First-principles data

Within r²SCAN, a Ga atom (bonded to 4 O; 2.73 Å from the defect) at interstitial H (charge -1; as a hydroxyl; nearest metals Ga at 2.7 Å, Ga at 2.7 Å, In at 2.8 Å, In at 2.8 Å and Ga at 3.2 Å) in amorphous indium gallium oxide with an atomic In:Ga ratio of 3:1 (remark: not checked against measurements; a learned potential made the glass; metals trap two of the electrons, and in HSE06 such forms are almost never as stable as charge +1; includes a lasting rearrangement of the glass; without the cell's charged background, about 0.2 eV higher per unit of positive charge; with the core hole its sign may differ) is found to have a Ga 1s BE shift (initial state only) vs. mean Ga BE of the defect-free film of 0.08 eV and an initial-state Ga 1s core-level binding energy shift relative to the same atom in the defect-free structure of 0.21 eV. Within PBEsol + SOC + Landauer transport, the F-doped Σ3 (112)[11̄0] symmetric tilt grain boundary of fcc Ir (taking the place of iridium atoms, 5.52 solute atoms per square nanometre) (remark: the same calculation in r2SCAN missed its lab check on pure metals' clean boundaries; may not be converged) is found to have a ΔRA relative to the clean boundary of 0.208 fΩ m², an AR of 0.810 fΩ m², an average reflection probability R of 60.6 % and a G/A (Landauer) of 0.7485 ×10¹⁵ S/m².